Simulation summary

compound  space group  functional  remark  result
EuRh(PO4)2  C2/m  HSE06  -  computed least direct gap 0.57 eV
Ba2PbB6O12  R-3c  r²SCAN  -  computed least direct gap 4.77 eV; computed band gap with spin-orbit coupling 4.19 eV
NaTiO(AsO4)  P21/c  r²SCAN  -  computed least direct gap 3.60 eV
silver beryllium chloride AgBeCl3  P21/c  HSE06  -  computed least direct gap 4.75 eV; computed band gap with spin-orbit coupling 4.68 eV
PdHfF6  P-31c  HSE06  -  computed least direct gap 4.43 eV
yttrium cobalt iron oxide YCoFeO5  P21/c  HSE06  -  computed least direct gap 1.91 eV
PbVSbO6  P312  HSE06  -  computed least direct gap 1.61 eV; computed band gap with spin-orbit coupling 1.58 eV; computed least direct gap with spin-orbit coupling 1.58 eV
double perovskite Ba2YSbO6  -  HSE06  -  computed least direct gap 5.73 eV; computed band gap with spin-orbit coupling 5.73 eV; computed least direct gap with spin-orbit coupling 5.73 eV
magnesium mercury zinc fluoride MgHgZnF6  P-31c  HSE06  -  computed least direct gap 4.47 eV; computed band gap with spin-orbit coupling 4.38 eV; computed least direct gap with spin-orbit coupling 4.38 eV
rubidium strontium holmium bromide RbSrHoBr6  P-31c  HSE06  4f levels left out  computed least direct gap 5.96 eV
rubidium sodium vanadium oxide RbNaV2O6  C2/c  r²SCAN  -  computed least direct gap 3.63 eV
calcium lanthanum silver selenide CaLaAgSe3  Cmcm  HSE06  -  computed least direct gap 2.40 eV; computed band gap with spin-orbit coupling 2.13 eV
Cs4CaCl6  R-3c  HSE06  -  computed least direct gap 6.36 eV; computed band gap with spin-orbit coupling 6.31 eV
strontium lanthanum manganese nitride SrLaMnN4  P21/m  HSE06  -  computed least direct gap 2.15 eV; computed band gap with spin-orbit coupling 2.11 eV
potassium mercury nickel fluoride K3HgNi2F9  P-3m1  r²SCAN+U  -  computed least direct gap 3.37 eV; computed band gap with spin-orbit coupling 3.26 eV
SrLaO2Br  Cmcm  HSE06  -  computed least direct gap 4.41 eV; computed band gap with spin-orbit coupling 4.26 eV